Simulation summary

Crystal, Symmetry, Method, Energy of formation [eV per atom]
ordered Ga0.4Al0.6As, R3m, PBEsol, -0.4
ordered ZnS0.5Se0.5, R-3m, PBEsol, -0.5
CaLa2TiO6, P2_1/c, PBEsol, -3.4
ordered LiScSi0.5Ge1.5O6, P1, MACE-MPA-0 (machine-learned potential), -2.6